Within r²SCAN+rVV10, Si(111):H, one H on each top Si atom, after substituting I for 5.2 H per nm² (1.15 nm² supercell) (remark: from a provisional projection) is found to have a mean I-Si ICOHP for added I bonded to 1 Si of -5.36 eV and an average covalent bond order ICOBI between I and Si for newly added I bonded to 1 Si of 0.95. Within r2SCAN, the 60 Ga atoms in a-GaZnO (Ga:Zn = 5:1) (no defects, quench #1) (remark: such values missed their lab check; a learned potential made the glass) is found to have a mean absolute C_Q(⁷¹Ga) (all sites) of 15.9 MHz, a site-averaged magnitude of the ⁷¹Ga NMR quadrupolar coupling C_Q (29 sites with 4 O in the first coordination shell) of 15.7 MHz and a site-averaged magnitude of the ⁷¹Ga NMR quadrupolar coupling C_Q (31 sites with 5 O in the first coordination shell) of 16.0 MHz. Within rev-vdW-DF2, the elementary step SiH$_2$* → SiH* + H* over the silicon-terminated (021) facet of C49-phase TiSi$_2$ (axis convention a < c < b) is found to have a TS Si···H distance (bond cleavage) of 2.15 Å, an imaginary frequency of the transition state (magnitude, rigid slab) of 661 cm⁻¹, a total net Bader charge of the adsorbed species in the TS geometry of -0.45 e and a ZPE correction to E$_a$,fwd of -0.07 eV. A Zn atom (neighbours O at 1.94, 1.95 and 2.02 Å; nearest metal Zn at 2.76 Å; 1.75 Å from the defect) at an O vacancy (charge +1; the missing O was bonded to 4 Zn; nearest metals Zn at 1.8 Å, Zn at 1.9 Å, Zn at 2.4 Å, Zn at 3.0 Å and Zn at 3.1 Å) in a-GaZnO (Ga:Zn = 1:5) was studied in r2SCAN (remark: not checked against measurements; a learned potential made the glass; the isotropic part lacks core polarization; this form is never the stable one in HSE06), where its isotropic part of the ⁶⁷Zn hyperfine interaction equals 217 MHz, its smallest-magnitude ⁶⁷Zn A-tensor principal component equals 206 MHz, its principal value of A(⁶⁷Zn) with the second-largest magnitude equals 207 MHz and its largest-magnitude principal value of the ⁶⁷Zn hyperfine tensor equals 237 MHz. Within HSE06 (relaxed in HSE06), N on O's site in amorphous Ga-Zn oxide (Ga:Zn = 2:1) (at an O site originally bonded to Ga at 1.82 Å, Ga at 1.84 Å, Zn at 1.95 Å) (remark: a learned potential made the glass; not checked against measurements, and a related check on crystals missed; one site in one model) is found to have a charge-state transition level (+/0) under the CBM of 1.51 eV, a charge-state transition level (0/−) under the CBM of 1.08 eV, a charge-state transition level (+/−) referenced to the VBM of 2.00 eV, a charge-state transition level (+/0) referenced to the VBM of 1.78 eV and a charge-state transition level (0/−) referenced to the VBM of 2.21 eV. Within LAK + Boltzmann transport with a constant relaxation time, CaBe2Ge2-type YIr$_2$Si$_2$ (DFT-r2SCAN optimised crystal structure) (remark: the same calculation in r2SCAN missed its lab check on Hall coefficients for a constant mean free path; so anisotropic that a polycrystal's value can lie far from the mean) is found to have an ordinary low-field Hall coefficient R$_H$ for B ∥ a at 295 K (negative for electrons) of 5.91 ×10⁻¹⁰ m³/C, a low-field ordinary Hall coefficient R$_H$ at 295 K for B ∥ c of -1.26 ×10⁻¹⁰ m³/C and an ordinary ⟨R$_H$⟩ (295 K, B → 0, orientation average) of 3.52 ×10⁻¹⁰ m³/C. Within optB86b-vdW on r²SCAN geometries, vacancy-mediated Au diffusion in NiAl in Pm$\bar{3}$m, #221 (at an Al lattice site with a paired Al vacancy, rich limits bounded by the pure elements or by spontaneously forming vacancies, no competing compounds included) (remark: the same calculation in r2SCAN missed its lab check; diffusion in real samples may be far faster) is found to have an activation energy for diffusion including vacancy formation in the nickel-rich limit of 2.92 eV and an activation energy for diffusion including vacancy formation in the aluminum-rich limit of 3.98 eV. the aqueous cleavage of the Si-N bond of Si(OH)2-NH in the ring Si(OH)2NH(SiH2NH)3 (a cluster model of silicon nitride) by water (helped by H3PO4) (3 further explicit waters, etchant at 1 mol/L, an alternative to the lowest path found, associative path) was studied in r²SCAN-D4/SMD//B3LYP-D4 (remark: this method missed its lab check; ωB97M-V's Si-N barriers are far below those from measured etch rates), where its Gibbs free energy barrier at 25 °C (largest rise from the reactants or any preceding minimum) equals 47.6 kJ mol⁻¹.